Computed values

BaWF5 [C2/c] by r2SCAN+U → 44 component of the elastic stiffness tensor in Voigt notation 13.4 GPa, 55 component of the elastic stiffness tensor in Voigt notation 39.5 GPa, 66 component of the elastic stiffness tensor in Voigt notation 5.0 GPa, 15 component of the elastic stiffness tensor in Voigt notation 44.2 GPa, 25 component of the elastic stiffness tensor in Voigt notation -19.7 GPa, 35 component of the elastic stiffness tensor in Voigt notation -22.6 GPa
GaSnO2 [R-3m] by r2SCAN meta-GGA → 11 component of the elastic stiffness tensor in Voigt notation 259 GPa, 12 component of the elastic stiffness tensor in Voigt notation 118 GPa, 13 component of the elastic stiffness tensor in Voigt notation 48.6 GPa, 33 component of the elastic stiffness tensor in Voigt notation 374 GPa, 44 component of the elastic stiffness tensor in Voigt notation 32.7 GPa, 14 component of the elastic stiffness tensor in Voigt notation 5.0 GPa